{"compound": "Mg2GaPN4", "space_group": "Pmn21", "system": "Ge substitutional on Ga (GeGa), 1/4 substitution", "method": "PBE0", "calculated largest energy gap near the Fermi level [eV]": 1.837, "calculated E_LUMO − E_HOMO [eV]": 1.654, "total magnetization of the cell [μ_B]": 1, "maximum local spin moment [μ_B]": 0.158}
{"compound": "Cs2GeI4", "space_group": "I4/mmm", "system": "neutral vacancy on the I sublattice (VI) (next to 1 Ge), 35-atom supercell, referenced to the pure elements", "method": "MS0", "remark": "doubtful: it includes the strain energy of another functional's geometry", "energy of formation [eV]": 2.13}
{"compound": "Li2SnF6", "space_group": "P42/mnm", "system": "(0 0 1)-oriented surface, d_slab = 4.6 Å", "method": "HSE06", "γ_surf [J/m2]": 0.25}
{"compound": "Y5Rh2Sn", "space_group": "Fmmm", "system": "neutral Sn vacancy, 32-atom cell", "method": "SCAN+rVV10", "density of electronic states g(E) within roughly 0.4 eV on either side of the Fermi level [states/eV per atom]": 0.863}
{"compound": "Mo2V2S7Se", "space_group": "P1", "system": "Br substitutional on S (Br_S) (site 1 of 7), 1/14 substitution", "method": "MS-PBEl", "density of electronic states g(E) within roughly 0.4 eV on either side of the Fermi level [states/eV per atom]": 0.412}
{"compound": "Mn2Co4AlSi", "space_group": "C2/m", "method": "r2SCAN", "density of electronic states g(E) within roughly 0.4 eV on either side of the Fermi level [states/eV per atom]": 0.415, "spin polarization near the Fermi level [%]": 63.17, "maximum local spin moment [μ_B]": 3.007}
{"compound": "V4Al5", "space_group": "I4/mmm", "method": "PET-OMat-S (machine-learned potential)", "bulk modulus K [GPa]": 130}
{"compound": "Fe7Co2", "space_group": "P-3m1", "system": "(10-10)-oriented surface, d_slab = 13.7 Å", "method": "HSE06", "total magnetic moment per atom [Bohr magnetons per atom]": 2.61}
{"compound": "FePd5Cu6", "space_group": "Immm", "system": "(001) surface, 5.7 Å film", "method": "GAM", "calculated energy gap [eV]": 0.00}
{"compound": "ZnS", "space_group": "P3m1", "system": "Hf substituting for Zn (site 2 of 8), 1 in 24", "method": "r2SCAN", "remark": "doubtful: the moment doesn't fit the electron count, so bands are partly filled on this k-mesh", "total magnetization of the cell [μ_B]": 1.875, "maximum local spin moment [μ_B]": 0.799}
{"compound": "VP", "space_group": "I41md", "system": "(1 0 0)-oriented surface, d_slab = 14.1 Å", "method": "r2SCAN", "γ_surf [J/m2]": 2.92}
{"compound": "V2GeO6", "space_group": "C2/m", "method": "PBEsol+DMFT", "largest persistent d-electron local moment in the paramagnet [μ_B]": 0.918, "maximum instantaneous local moment of a d shell [μ_B]": 1.552, "quasi-particle mass in units of the bare band mass": 4.325}
{"compound": "Sc3Ta2NbC6", "system": "(010) film, about 14 Å thick ({11-20} on the underlying hexagonal axes), with Hf for the outermost Sc", "method": "LDA", "calculated energy gap [eV]": 0.00}
{"compound": "LiInW2O8", "space_group": "C2/c", "system": "N substitutional on O (NO) (site 4 of 4), 1/32 substitution", "method": "vdW-DF-C09", "total magnetization of the cell [μ_B]": 1, "maximum local spin moment [μ_B]": 0.646}
{"compound": "Sc2ZrO", "space_group": "Cmmm", "method": "PBEsol", "shear sound speed (polycrystalline) [km/s]": 3.255, "Debye temperature from elastic wave velocities [K]": 420.2}
{"compound": "YSc2Pd4In", "space_group": "R-3m", "system": "Hf substitutional on Y (HfY), 1/4 substitution", "method": "r2SCAN", "density of electronic states g(E) within roughly 0.4 eV on either side of the Fermi level [states/eV per atom]": 0.548}